monoclinic InGaZnO₄ (P2/m), Cr substitutional on Ga, chemically ordered cations, lowest-energy relaxed structure in each charge state | r2SCAN (remark: the supercell may bias an open shell's anisotropy; not checked against measurements) | P_min (q = +2, EF at VBM), lowest principal value of the elastic dipole tensor Pij (P > 0 for expansion): -0.8 eV | intermediate principal component of the defect elastic dipole in charge state +2, Fermi energy at the valence-band maximum, positive for a defect that expands the host: 3.5 eV | maximum eigenvalue of the elastic dipole tensor Pij for q = +2 and EF = E_VBM (positive = expansive): 10.2 eV
free-standing (001) slab of tetragonal (P42/nmc) Hf₀.₅Zr₀.₅O₂ with 6 cation layers, bare 1×2 slab, Hf and Zr on alternating cation planes, indices based on a 3.6 × 3.6 × 5.2 Å unit cell | PBEsol on r2SCAN+rVV10 geometries (remark: not checked against measurements) | bulk energy of the parent phase with respect to monoclinic P21/c bulk: 106.7 meV per cation
dissociation of SiBr₃I* into SiBr₂I* and Br* on the Si-terminated TiSi(210) surface (lattice parameters b < c < a) | harmonic transition-state theory on optB88-vdW//rev-vdW-DF2 (remark: the same calculation in rev-vdW-DF2 missed its lab check on barriers; it probably has a faster way to split; no saddle, as the path falls straight to the products) | log10 of the rate constant of the forward reaction in s⁻¹ at 200 °C: 13.0 | log10 of the rate constant of the forward reaction in s⁻¹ at 300 °C: 13.1 | log10 of the rate constant of the forward reaction in s⁻¹ at 400 °C: 13.1 | base-10 logarithm of the per-site reverse rate constant in s⁻¹ at 300 °C and unit coverages: -4.8 | log10 of the reactive sticking probability at 300 °C: 0.0
bixbyite In2O3 (Ia-3), Pt on In's site, S6-symmetric In site, charge +1 | r2SCAN | separation between the platinum atom and each of its 6 nearest oxygen atoms: 2.05 Å | force constant k of the Pt–O stretch (6 nearest O atoms): 9.6 eV/Å²
second transition state in the aqueous cleavage of the B-N bond of B(OH)2-NHB(NH2)2 (a cluster model of boron nitride) by water, 3 further explicit waters, in pure water, associative path; at this point: 3 H transfers | B3LYP-D4/C-PCM | distance between the central B and the leaving N: 1.557 Å | unsigned wavenumber of the imaginary mode: 833 cm^-1
cubic BN, Mg substitutional on B, net charge: +1, unpaired electrons: 2, free-carrier scattering omitted | PBEsol (partly with r2SCAN force constants) + T-matrix and Boltzmann transport (remark: the same calculation in r2SCAN missed its lab check on dopants that give free carriers; the defect's scattering is probably a little low; leaves out scattering by the defect's spin or reorientation; rough, as its spin state depends on the k-points) | κL at 300 K with 1 × 10¹⁷ defects/cm³: 865 W/mK | phonon thermal conductivity at 300 K and a defect density of 1 × 10¹⁸ cm⁻³: 836 W/mK | phononic thermal conductivity at 300 K with 1 × 10¹⁹ defects per cubic centimetre: 686 W/mK | lattice thermal conductivity at 300 K for a defect concentration of 1 × 10²⁰ cm⁻³: 370 W/mK | lattice thermal conductivity at 300 K for a defect concentration of 1 × 10²¹ cm⁻³: 129 W/mK
cubic Al (Fm-3m), free-standing 1.84 nm thick (111) film, 8 ML thick | RPBE on rescaled r2SCAN geometries (remark: not checked against measurements) | energy ΔE above the bulk crystalline phase (T = 0 K): 0.083 eV/atom | (E − E_bulk)/A at 0 K (A the nominal surface area): 0.74 J/m²
the (40-43) twin boundary in WC-type WC | r2SCAN + Landauer transport (remark: this method missed its lab check on pure metals' clean boundaries) | Sharvin-corrected specific resistance: 5.25 fΩ m² | average electron reflection coefficient: 59.0 % | ballistic Landauer conductance per unit area: 0.1123 ×10¹⁵ S/m²
diamond cubic Si (Fd-3m), Al on Si's site next to Pt on Si's site, charge 0, spin 1/2, about C1 symmetry, nucleus: Si with 3 Si at 2.34 to 2.36 Å and 1 Al at 2.43 Å, 6.07 Å from the atom with the most spin | HSE06 (remark: the isotropic part lacks core polarization) | isotropic part of the ²⁹Si hyperfine tensor: -28.4 MHz | silicon-29 dipolar hyperfine coupling constant (A∥ − A_iso)/2: -6.09 MHz
Al on Ti's site in a stack of amorphous HfO2 between TiN(001) electrodes, in the electrode's outer plane at interface 1, at a site bonded to 5 N + 1 O, 8.6×10¹³ per cm² | LAK (remark: one site in one model) | atoms-in-molecules (AIM) net charge on the aluminum atom: 2.56 e
single Ru adatom at an A step (with a square microfacet), with Sb in every third site of its edge, of Ru(0001) | r2SCAN+rVV10 (remark: this method missed its lab check on barriers; the adatom is metastable, as it's lower once it enters or rearranges the surface; functionals disagree on its spin; the slab's magnetism may be an artefact; the added element's arrangement is assumed) | edge-diffusion activation barrier at the lower step edge (hop mechanism): 1.360 eV | step-down diffusion barrier via the hopping mechanism, relative to the upper-edge site: 0.781 eV | exchange barrier for interlayer transport down the step, measured from the upper-edge site: 0.383 eV
GaAs, C at an interstitial site, charge +1, spin 1/2, about C2v symmetry, nucleus: As with 1 C at 1.92 Å and 3 Ga at 2.46 to 2.61 Å, 1.92 Å from the atom with the most spin, mean of 2 alike | r2SCAN on HSE06 geometries | ⁷⁵As nuclear quadrupole coupling constant: 90.1 MHz | ∫(ρ↑ − ρ↓) dV over the atom's Voronoi cell: 0.000 electrons